Computed values

anatase TiO2 with 1 Be for Ti and 1 interstitial Be in 8 formula units, lowest arrangement found, stress-free, space group P1 | DD-PBE0 on r2SCAN+rVV10 geometries (remark: not checked against measurements) | calculated band gap: 3.48 eV
(111) surface of silicon with one H atop every top-layer Si atom, etch step (*Si)3SiH + H2(g) → (*Si)2SiH2 + *SiH (H2 breaking the Si-Si back bond), A = 1.15 nm² per surface cell | r2SCAN+rVV10 | zero-point correction to the activation barrier (from the adsorbed state): 0.01 eV | zero-point correction to the transition-state energy (relative to the separated reactants): 0.04 eV | zero-point correction to the adsorption energy before reaction: 0.03 eV | zero-point correction to the reaction energy (from the separated reactants to the product): 0.15 eV
gas-phase dissociative ionization e⁻ + SnMeI2 → SnI2⁺ (rearranged) + CH3 + 2 e⁻ | B2GP-PLYP-D3(BJ)//ωB97X-D3(BJ) (remark: not checked against measurements) | thermochemical threshold energy at 0 K: 9.65 eV
bare W(110) surface, C atom (in C2H5Zn; bonded to 3 H and C) of reacted ZnEt2 (split into C2H5Zn (on W) and C2H5 (on W)), coverage = 0.88/nm2 | r2SCAN ΔSCF on r2SCAN+rVV10 geometries (remark: its lab check passed, but had no case like this; other products may be lower; a charge-transfer final state, so the main line may lie higher) | core-level C 1s binding energy (from the Fermi level, calibrated to one measured line): 284.27 eV
khatyrkite (CuAl2), Li replacing Cu | RPBE (remark: not checked against measurements) | lowest principal value of the elastic dipole (positive if it expands the crystal): 0.4 eV | middle principal value of the elastic dipole (positive if it expands the crystal): 1.4 eV | highest principal value of the elastic dipole (positive if it expands the crystal): 1.4 eV
La3Tl5 in Cmcm, r2SCAN-relaxed structure, b < a < c | PBEsol | ballistic conductance per area (across the (111) plane): 0.245 ×10¹⁵ S/m²
interstitial chlorine in amorphous indium gallium zinc oxide (In:Ga:Zn = 1:3:6), site that at charge -1 holds Cl as chloride bridging three Zn cations at 2.41, 2.41 and 2.48 Å, Fermi energy at the conduction band bottom, half of one Cl2 molecule as reference | r²SCAN (remark: a learned potential made the glass; not checked against measurements; one site in one model; includes a lasting rearrangement of the glass) | formation energy (charge -1): -1.45 eV
amorphous indium zinc oxide with an atomic In:Zn ratio of 1:3, O atom (bonded to 2 In and 2 Zn; 2.75 Å from the defect) at an O vacancy holding one H (charge -1; as H on metal; the missing O was bonded to 3 In and 1 Zn; nearest metals In at 1.7 Å, Zn at 2.0 Å, Zn at 2.2 Å, Zn at 2.7 Å and Zn at 3.0 Å) | HSE06 on r2SCAN geometries (remark: such values missed their lab check; a learned potential made the glass; it may ionize in a larger cell; metals trap two of the electrons, and in HSE06 such forms are almost never as stable as charge +1; the sign means little, as η is near 1) | quadrupole coupling C_Q of ¹⁷O: -1.94 MHz
α-Al2O3 in R-3c, P on O's site, charge 0, spin 1/2, about C2 symmetry, nucleus: O with 4 Al at 1.87 to 1.98 Å, 2.76 Å from the atom with the most spin, mean of 2 alike | HSE06 | isotropic ¹⁷O hyperfine coupling a: -45.0 MHz | axial ¹⁷O hyperfine coupling b (A∥ = a + 2b): -9.00 MHz | quadrupole coupling eQVzz/h of ¹⁷O: 2.08 MHz | field-gradient asymmetry η: 0.52 | net spin on the atom (in its Voronoi cell): 0.065 electrons | net s spin on the atom (in its PAW sphere): 0.005 electrons
amorphous mixed oxide of indium, gallium and zinc in the atomic proportions 1:1:2, O atom (bonded to 1 In, 2 Ga and 1 Zn at 1.89 to 2.20 Å), non-defective cell, melt-quench realization 4 | r²SCAN (remark: such values missed their lab check; a learned potential made the glass) | quadrupole coupling C_Q of ¹⁷O: -2.46 MHz | field-gradient asymmetry η: 0.78
amorphous In-Ga-Zn oxide (In:Ga:Zn = 10:1:1), In atom (bonded to 5 O at 2.07 to 2.28 Å) (the lower in coupling of 2 such), defect-free, quenched sample 1 | HSE06 on r2SCAN geometries (remark: such values missed their lab check, which had only other elements; a learned potential made the glass) | quadrupole coupling C_Q of ¹¹⁵In: 144 MHz
first intermediate in the aqueous cleavage of the Ga-O bond of Ga(OH)2(H2O)-OIn(OH)2(H2O) (a cluster model of an oxide of In, Ga, Zn or Sn, such as IGZO or ITO) by HF2⁻, 3 further explicit waters, etchant at 1 mol/L, a path on which the metal first binds the new group; at this point: with the bond whole and a new group other than water on the metal | B3LYP-D4/C-PCM | Ga-O distance (bond to the leaving group): 1.881 Å | Ga-F distance (new bond): 1.825 Å | angle between the new bond and the bond to the leaving group: 107 degrees
2H-WSe2 in P63/mmc, Ta on W's site, 2H polytype, at the measured lattice, charge -1, atom: W with 6 Se at 2.52 to 2.53 Å, 3.3 Å from the defect | r²SCAN | Bader charge of W (ground state): 1.05 e | change in the Bader charge of W (from the perfect crystal): -0.03 e
N dopant at the O site of amorphous In-Ga-O with cation ratio In:Ga = 1:5, O site with O–Ga bonds of 1.85, 1.90 and 1.91 Å before defect formation, εF at the CBM, μ = ½E(N2) and ½E(O2) | r²SCAN (remark: a learned potential made the glass; not checked against measurements, and a related check on crystals missed; one site in one model) | formation energy (charge +1): 5.59 eV | formation energy (charge -1): 2.87 eV
gas-phase ion-pair formation e⁻ + AlMe(AsH3) → Al(AsH3)⁺ + CH3⁻ + e⁻ | CCSD(T)//ωB97X-D3(BJ) (remark: not checked against measurements) | thermochemical threshold energy at 0 K: 8.29 eV
gaseous LaCl2(NEtMe), name: dichloro(ethylmethylamido)lanthanum | binary-encounter-Bethe (BEB) theory on Hartree-Fock orbitals with an ωB97M-V threshold (remark: not checked against measurements; Hartree-Fock's electronic state may differ from DFT's) | total electron-impact ionization cross section at 70 eV: 21.6 Å² | total electron-impact ionization cross section at 100 eV: 20.8 Å² | total electron-impact ionization cross section at 200 eV: 16.3 Å² | total electron-impact ionization cross section at 500 eV: 9.46 Å² | total electron-impact ionization cross section at 1000 eV: 5.70 Å²
gas-phase reaction CoI2 → Co + I2 | CCSD(T)//PBE0-D3(BJ) (remark: not checked against measurements; spin-orbit coupling is treated only roughly) | reaction enthalpy at 298 K: 377.3 kJ/mol
amorphous InGaZnO4, O atom (bonded to 2 Ga and 1 Zn; to 1 In, 1 Ga and 1 Zn without the defect; 1.69 Å from the defect) at an O vacancy (charge +2; the missing O was bonded to 1 Ga and 3 Zn; nearest metals Zn at 2.1 Å, Zn at 2.1 Å, Ga at 2.1 Å, Zn at 2.3 Å and Ga at 3.1 Å) | LAK on r2SCAN geometries (remark: such values missed their lab check; a learned potential made the glass; the sign means little, as η is near 1) | quadrupole coupling C_Q of ¹⁷O: 4.29 MHz
amorphous indium gallium oxide with an atomic In:Ga ratio of 1:1, O atom (bonded to 2 In and 1 Ga; to 3 In and 1 Ga without the defect; 2.07 Å from the defect) at an O vacancy (charge +2; the missing O was bonded to 4 In; nearest metals In at 2.1 Å, In at 2.2 Å, In at 2.5 Å, In at 2.7 Å and Ga at 3.7 Å) | r²SCAN (remark: such values missed their lab check; a learned potential made the glass) | quadrupole coupling C_Q of ¹⁷O: 4.83 MHz | field-gradient asymmetry η: 0.26
YNiAl4 in Cmcm, r2SCAN-relaxed structure, a < c < b | r2SCAN + Boltzmann transport with a constant mean free path (remark: this method missed its lab check; so anisotropic that a polycrystal's value can lie far from the mean) | apparent carrier density from the size of the mean Hall coefficient at 295 K: 2.90 ×10²² cm⁻³ | Hall mobility at 295 K per nm of mean free path: 1.29 cm²/(V s)
CHCCHCHCHO adsorbed on Mo(110) | r2SCAN+rVV10//rev-vdW-DF2 (remark: the same calculation in rev-vdW-DF2 missed its lab check) | adsorption energy (negative if bound): -6.79 eV | formation energy (against CH4(g), H2O(g) and H2(g)): 3.34 eV
4H-SiC(0001), with one H on each top Si atom, after adsorbing 24.4 O per nm², removal of one surface atom as SiH(g), A = 0.98 nm² per surface cell | RPBE//r2SCAN+rVV10 (remark: not checked against measurements; a rebuilt layer, which a real surface needn't reach; an upper bound; on the hexagonally stacked one of this polytype's two terraces) | removal energy (at the easiest site found, with any ligands taken from the surface): 9.62 eV
amorphous SiO2 surface with an OH density of 4.1 nm⁻², reaction O-[C5H15N2Si]* + Ru(EtCp)2 → O-Ru(EtCp)* + [C5H15N2Si]EtCp (Ru(EtCp)2 = bis(ethylcyclopentadienyl)ruthenium) at a full inhibitor layer of tris(dimethylamino)(methyl)silane (bound by SiMe(NMe2)3 + H* → SiC5H15N2* + C2H7N; 1.4 per nm²), less one molecule per cell,, slab cell with a surface area of 1.45 nm² | rev-vdW-DF2//r2SCAN+rVV10 (remark: not checked against measurements; from a constrained structure, not a true saddle; one patch of a glass that a learned potential made; the slab has a lower form) | transition-state energy (relative to the separated reactants): 4.05 eV | activation barrier (from the adsorbed state): 5.11 eV
sphalerite-type ZnO with Li and B occupying 16.7% and 16.7% of the cation sublattice, respectively, unstressed, disorder represented by a single Zn32Li8B8O48 quasirandom cell | r2SCAN+rVV10 | volume per cation site: 21.14 Å³
Ta in Im-3m, Mg at a substitutional site | PBEsol (remark: this method missed its lab check) | relaxation volume: 1.5 Å³ | slope of the formation energy with tensile biaxial strain in the (110) plane: -19 meV/% | slope of the formation energy with tensile strain under uniaxial stress along [100]: -5 meV/%
SiBr4 + CH3OH → SiBr3OCH3 + HBr (gas-phase protonolysis) | PBE0-D3(BJ)//ωB97X-D3(BJ) (remark: the same calculation in ωB97M-V missed its lab check on activation energies) | activation enthalpy at 298 K (from separated reactants, singlet path): 55.0 kJ/mol
the gas-phase ion-pair formation e⁻ + Zr(OEt)3 → Zr(OEt)2⁺ + OEt⁻ + e⁻ | ωB97M-V//ωB97X-D3(BJ) (remark: not checked against measurements) | thermochemical threshold energy at 0 K: 9.20 eV
negative-ion formation pathway As(OH) + e⁻ → OH⁻ + As in the gas phase | ωB97M-V//ωB97X-D3(BJ) (remark: not checked against measurements) | thermochemical threshold energy at 0 K: 1.53 eV
the second transition state in the aqueous cleavage of the Ga-N bond of Ga(OH)2(H2O)-NHGa(OH)2(H2O) (a cluster model of GaN) by HF with H3O⁺, 3 further explicit waters, etchant at 1 mol/L, its parts already together, a path on which the metal first binds the new group; at this point: Ga-N breaks | ωB97M-V/SMD//B3LYP-D4 | Ga-N Wiberg bond order (bond to the leaving group): 0.11 | intrinsic atomic orbital charge on the central Ga: 1.44 e | intrinsic atomic orbital charge on the leaving N: -0.99 e
Br atom elimination from ScBr2(NH2) upon gas-phase electron capture to leave the ScBr(NH2)⁻ anion | PBE0-D3(BJ)//ωB97X-D3(BJ) (remark: not checked against measurements) | thermochemical threshold energy at 0 K: 3.74 eV
hydroxylated (-111)-oriented monoclinic HfO2 surface with 2.3 × 10¹⁴ terminal and 2.3 × 10¹⁴ bridging OH per cm², band of the umbrella of CH3 bonded to Si (3 modes per cell) at the reacting site after the step O-H* + SiMe3Cl → O-SiMe3* + HCl, A_cell = 1.3 nm² | rev-vdW-DF2 (remark: such values missed their lab check in r2SCAN+rVV10; the product may have lower forms) | harmonic wavenumber (intensity-weighted mean): 1227 cm-1
HF-mediated Sn–O bond scission in the SnO2 model cluster Sn(OH)3-OSn(OH)3 in water, 3 extra explicit H2O, [etchant] = 1 M, incoming ligand coordinates to the metal first | ωB97M-V/C-PCM//B3LYP-D4 (remark: this method missed its lab check; the change with temperature is unreliable; the metal has fewer neighbors than in many solids, so may react far more easily than its film; the metal may hold too few waters; ωB97M-V's barriers on metals are below measured ones; forms with a further bridge, which can be much lower, were left out) | log10 of the Eyring rate per bond in s⁻¹ (80 °C, 1 mol/L of etchant): 6.2